DFT results

amorphous In-Ga-Zn oxide (In:Ga:Zn = 2:1:1), Ga atom (bonded to 5 O; 3.69 Å from the defect) at an O vacancy (charge +2; the missing O was bonded to 1 In, 1 Ga and 2 Zn; nearest metals Zn at 1.9 Å, Ga at 2.0 Å, In at 2.0 Å, Zn at 2.7 Å and Zn at 3.7 Å) by DFT (r2SCAN) (remark: not checked against measurements; a learned potential made the glass; includes a lasting rearrangement of the glass; without the cell's charged background, about 0.2 eV higher per unit of positive charge; with the core hole its sign may differ) -> initial-state Ga 1s core-level binding energy shift relative to the Ga average in the defect-free film -0.04 eV, ΔE_B(Ga 1s, initial state) with respect to the same site in the defect-free cell 0.35 eV
amorphous 1:4:1 indium-gallium-zinc oxide, Ga atom (bonded to 4 O; 3.69 Å from the defect) at interstitial H (charge -1; as H on metal; nearest metals Zn at 1.6 Å, Ga at 1.8 Å, Ga at 2.7 Å, Ga at 3.4 Å and Ga at 3.4 Å) by DFT (r2SCAN) (remark: not checked against measurements; a learned potential made the glass; usually not the lowest form at this charge; without the cell's charged background, about 0.2 eV higher per unit of positive charge; with the core hole its sign may differ) -> initial-state Ga 1s core-level binding energy shift relative to the Ga average in the defect-free film 0.26 eV, ΔE_B(Ga 1s, initial state) with respect to the same site in the defect-free cell 0.10 eV
amorphous In-Ga-Zn oxide (In:Ga:Zn = 4:1:1), Ga atom (bonded to 5 O; 2.70 Å from the defect) at interstitial H (charge +1; as a hydroxyl; nearest metals In at 2.7 Å, Ga at 2.7 Å, In at 2.7 Å, In at 2.8 Å and In at 2.9 Å) by DFT (r2SCAN) (remark: not checked against measurements; a learned potential made the glass; without the cell's charged background, about 0.2 eV higher per unit of positive charge; with the core hole its sign may differ) -> initial-state Ga 1s core-level binding energy shift relative to the Ga average in the defect-free film 0.00 eV, ΔE_B(Ga 1s, initial state) with respect to the same site in the defect-free cell 0.12 eV
non-crystalline Ga-Zn oxide of metal composition Ga:Zn = 1:1, Ga atom (neighbours O at 1.83, 1.86 and 1.89 Å; H at 1.58 Å; nearest metal Zn at 2.98 Å; 1.58 Å from the defect) at an O vacancy holding one H (charge -1; as H on metal; the missing O was bonded to 2 Ga and 1 Zn; nearest metals Ga at 1.9 Å, Zn at 1.9 Å, Ga at 2.4 Å, Zn at 3.2 Å and Ga at 3.3 Å) by DFT (r2SCAN) (remark: not checked against measurements; a learned potential made the glass; metals trap two of the electrons, and in HSE06 such forms are almost never as stable as charge +1; without the cell's charged background, about 0.2 eV higher per unit of positive charge; with the core hole its sign may differ) -> initial-state Ga 1s core-level binding energy shift relative to the Ga average in the defect-free film -0.11 eV, ΔE_B(Ga 1s, initial state) with respect to the same site in the defect-free cell 0.10 eV
Ga2O3 (amorphous), Ga atom (bonded to 4 O; 3.29 Å from the defect) at interstitial H (charge -1; as a hydroxyl; nearest metals Ga at 2.2 Å, Ga at 2.7 Å, Ga at 3.0 Å, Ga at 3.2 Å and Ga at 3.3 Å) by DFT (r2SCAN) (remark: not checked against measurements; a learned potential made the glass; metals trap two of the electrons, and in HSE06 such forms are almost never as stable as charge +1; includes a lasting rearrangement of the glass; without the cell's charged background, about 0.2 eV higher per unit of positive charge; with the core hole its sign may differ) -> initial-state Ga 1s core-level binding energy shift relative to the Ga average in the defect-free film 0.10 eV, ΔE_B(Ga 1s, initial state) with respect to the same site in the defect-free cell 0.14 eV
InGaZnO4 (amorphous), Ga atom (bonded to 5 O; 3.39 Å from the defect) at interstitial H (charge -1; as H on metal; nearest metals Ga at 1.7 Å, Zn at 1.7 Å, Ga at 3.0 Å, In at 3.3 Å and Ga at 3.4 Å) by DFT (r2SCAN) (remark: not checked against measurements; a learned potential made the glass; the structure isn't a minimum in HSE06; usually not the lowest form at this charge; without the cell's charged background, about 0.2 eV higher per unit of positive charge; with the core hole its sign may differ) -> initial-state Ga 1s core-level binding energy shift relative to the Ga average in the defect-free film -0.06 eV, ΔE_B(Ga 1s, initial state) with respect to the same site in the defect-free cell -0.18 eV
amorphous 3:1:1 indium-gallium-zinc oxide, Ga atom (neighbours O at 1.84, 1.88 and 1.89 Å; H at 1.59 Å; nearest metal Ga at 2.88 Å; 1.59 Å from the defect) at an O vacancy holding one H (charge -1; as H on metal; the missing O was bonded to 2 In and 1 Ga; nearest metals Ga at 1.9 Å, In at 2.2 Å, In at 2.5 Å, In at 3.5 Å and In at 3.7 Å) by DFT (r2SCAN) (remark: not checked against measurements; a learned potential made the glass; it may ionize in a larger cell; metals trap two of the electrons, and in HSE06 such forms are almost never as stable as charge +1; without the cell's charged background, about 0.2 eV higher per unit of positive charge; with the core hole its sign may differ) -> initial-state Ga 1s core-level binding energy shift relative to the Ga average in the defect-free film 0.40 eV, ΔE_B(Ga 1s, initial state) with respect to the same site in the defect-free cell 0.08 eV
amorphous In-Ga-Zn oxide (In:Ga:Zn = 3:1:2), Ga atom (bonded to 4 O; 3.95 Å from the defect) at an O vacancy (charge +2; the missing O was bonded to 3 In; nearest metals In at 2.1 Å, In at 2.2 Å, In at 2.6 Å, In at 2.7 Å and Zn at 3.6 Å) by DFT (r2SCAN) (remark: not checked against measurements; a learned potential made the glass; without the cell's charged background, about 0.2 eV higher per unit of positive charge; with the core hole its sign may differ) -> initial-state Ga 1s core-level binding energy shift relative to the Ga average in the defect-free film 0.06 eV, ΔE_B(Ga 1s, initial state) with respect to the same site in the defect-free cell 0.12 eV
amorphous In-Ga-Zn oxide (In:Ga:Zn = 1:3:2), Ga atom (bonded to 4 O; 3.63 Å from the defect) at an O vacancy (charge 0; the missing O was bonded to 1 In, 1 Ga and 2 Zn; nearest metals Ga at 1.4 Å, Zn at 1.4 Å, In at 2.5 Å, Zn at 2.7 Å and Zn at 3.4 Å) by DFT (r2SCAN) (remark: not checked against measurements; a learned potential made the glass; with the core hole its sign may differ) -> initial-state Ga 1s core-level binding energy shift relative to the Ga average in the defect-free film 0.02 eV, ΔE_B(Ga 1s, initial state) with respect to the same site in the defect-free cell -0.04 eV
non-crystalline Ga-Zn oxide of metal composition Ga:Zn = 1:2, Ga atom (bonded to 4 O; 3.90 Å from the defect) at interstitial H (charge -1; as H on metal; nearest metals Zn at 1.6 Å, Zn at 1.8 Å, Zn at 2.8 Å, Zn at 3.2 Å and Ga at 3.3 Å) by DFT (r2SCAN) (remark: not checked against measurements; a learned potential made the glass; usually not the lowest form at this charge; includes a lasting rearrangement of the glass; without the cell's charged background, about 0.2 eV higher per unit of positive charge; with the core hole its sign may differ) -> initial-state Ga 1s core-level binding energy shift relative to the Ga average in the defect-free film -0.30 eV, ΔE_B(Ga 1s, initial state) with respect to the same site in the defect-free cell -0.14 eV
amorphous In-Ga oxide (In:Ga = 3:1), Ga atom (bonded to 5 O; 3.42 Å from the defect) at an O vacancy holding two H (charge 0; as two H on metals; the missing O was bonded to 1 In and 2 Ga; nearest metals Ga at 1.8 Å, In at 2.2 Å, Ga at 2.5 Å, Ga at 2.9 Å and Ga at 3.5 Å) by DFT (r2SCAN) (remark: not checked against measurements; a learned potential made the glass; with the core hole its sign may differ) -> initial-state Ga 1s core-level binding energy shift relative to the Ga average in the defect-free film -0.21 eV, ΔE_B(Ga 1s, initial state) with respect to the same site in the defect-free cell 0.03 eV
amorphous 5:1:6 indium-gallium-zinc oxide, Ga atom (neighbours O at 1.83, 1.86 and 1.88 Å; H at 1.57 Å; nearest metal In at 3.05 Å; 1.57 Å from the defect) at an O vacancy holding one H (charge -1; as H on metal; the missing O was bonded to 1 In, 1 Ga and 1 Zn; nearest metals In at 1.7 Å, In at 2.0 Å, In at 2.3 Å, Zn at 2.3 Å and Zn at 3.7 Å) by DFT (r2SCAN) (remark: not checked against measurements; a learned potential made the glass; the structure isn't a minimum in HSE06; metals trap two of the electrons, and in HSE06 such forms are almost never as stable as charge +1; without the cell's charged background, about 0.2 eV higher per unit of positive charge; with the core hole its sign may differ) -> initial-state Ga 1s core-level binding energy shift relative to the Ga average in the defect-free film 0.16 eV, ΔE_B(Ga 1s, initial state) with respect to the same site in the defect-free cell 0.28 eV
amorphous In-Ga-Zn oxide (In:Ga:Zn = 1:1:2), Ga atom (bonded to 4 O; 2.87 Å from the defect) at interstitial H (charge -1; as H on metal; nearest metals Zn at 1.7 Å, In at 1.9 Å, Zn at 2.7 Å, Ga at 2.9 Å and Zn at 3.4 Å) by DFT (r2SCAN) (remark: not checked against measurements; a learned potential made the glass; usually not the lowest form at this charge; includes a lasting rearrangement of the glass; without the cell's charged background, about 0.2 eV higher per unit of positive charge; with the core hole its sign may differ) -> initial-state Ga 1s core-level binding energy shift relative to the Ga average in the defect-free film 0.07 eV, ΔE_B(Ga 1s, initial state) with respect to the same site in the defect-free cell 0.18 eV
amorphous In-Ga-Zn oxide (In:Ga:Zn = 4:2:3), Ga atom (neighbours O at 1.81, 1.84, 1.86 and 1.86 Å; nearest metal In at 3.04 Å), defect-free, quenched sample 2 by DFT (r2SCAN) (remark: not checked against measurements; a learned potential made the glass) -> initial-state Ga 1s core-level binding energy shift relative to the Ga average in the defect-free film 0.02 eV
amorphous 2:1:2 indium-gallium-zinc oxide, Ga atom (bonded to 4 O; 2.31 Å from the defect) at an O vacancy holding two H (charge +2; as one H on metal and a hydroxyl; the missing O was bonded to 2 In, 1 Ga and 1 Zn; nearest metals Zn at 1.9 Å, In at 2.2 Å, Ga at 2.4 Å, In at 2.6 Å and Zn at 3.2 Å) by DFT (r2SCAN) (remark: not checked against measurements; a learned potential made the glass; without the cell's charged background, about 0.2 eV higher per unit of positive charge; with the core hole its sign may differ) -> initial-state Ga 1s core-level binding energy shift relative to the Ga average in the defect-free film 0.00 eV, ΔE_B(Ga 1s, initial state) with respect to the same site in the defect-free cell 0.02 eV
non-crystalline In-Ga oxide of metal composition In:Ga = 1:1, Ga atom (bonded to 4 O; 3.79 Å from the defect) at an O vacancy holding one H (charge +1; as H on metal; the missing O was bonded to 3 In and 1 Ga; nearest metals Ga at 1.8 Å, In at 2.3 Å, In at 2.4 Å, Ga at 3.2 Å and In at 3.3 Å) by DFT (r2SCAN) (remark: not checked against measurements; a learned potential made the glass; without the cell's charged background, about 0.2 eV higher per unit of positive charge; with the core hole its sign may differ) -> initial-state Ga 1s core-level binding energy shift relative to the Ga average in the defect-free film 0.23 eV, ΔE_B(Ga 1s, initial state) with respect to the same site in the defect-free cell 0.11 eV